We ran LDA on a two-dimensional structure of Ge$_3$Sb$_6$SeS$_2$Te$_9$ (remark: doubtful: it includes the strain energy of another functional's geometry) and found that its mixing energy relative to isostructural GeSb$_2$SeTe$_3$ and GeSb$_2$STe$_3$ sheets is 2.728 meV atom⁻¹. When the point defect Si$_{\mathrm{Ga}}$ in zinc-blende gallium phosphide (1 out of 16) is calculated with GGA-PBE, the length of lattice vector a is 5.497 Å, the mean dopant–neighbour distance over the 4 closest atoms is 2.300 Å and the lattice volume change on a per-atom basis is -0.409 %. When the (110) surface of diamond-cubic Ge (Fd-3m) (14.3 Å film, hydrogen-capped) is calculated with r2SCAN+rVV10 (remark: doubtful: it includes the strain energy of another functional's geometry), the γ (relative to bulk and molecular H$_2$) is 0.445 J/m2. We ran GGA-PBEsol on orthorhombic PtFeCo$_5$Ni (Immm) and found that its average distance d$_{avg}$ from Co to the 12 nearest atoms is 2.510 Å.